DFT results

Crystal; Space group; Case; Method; Remark; Result
SnTeSe; -; sheet, on the lattice of WTeSe; hybrid DFT (HSE06); doubtful: this k-mesh is coarse for a metal; work function 4.60 eV
CsCl-type CaHg; Pm-3m; -; DFT (r2SCAN); -; volume per atom 26.6 Å3/atom
PdNi3Ag2Sn2; Pm; -0.75% biaxial strain in the (010) plane; DFT (PBE); -; "longest Pd–X distance (X = first-shell neighbor) 3.122 Å; (010) out-of-plane strain 0.814 %"
ordered Ge0.5Si0.5O2; Cmmm; +3% biaxial strain in the (001) plane, other dimensions held; WC; -; calculated band gap 2.39 eV
ordered W0.25Mo0.75O2; P2/m; -; DFT (LDA); -; formation enthalpy -2.38 eV/atom
Ge2SiC; P-4m2; -1% biaxial strain in the (100) plane; DFT (r2SCAN); -; volume per atom 16.2 Å3/atom
CoBr2; -; two-dimensional crystal, +2.4% uniaxial strain along a shortest lattice vector, other dimensions held; optB88-vdW; -; net magnetic moment μ 0.99 μB/atom
TiMoCu2; P4mm; -; EAM (force field); doubtful: it relaxed to a cell whose proportions differ from the given one's by over 8%; "G_VRH 57.14 GPa; VRH-averaged elastic modulus E 149.0 GPa; C11 185.4 GPa; C12 110.5 GPa; C13 103.1 GPa; C33 146.9 GPa"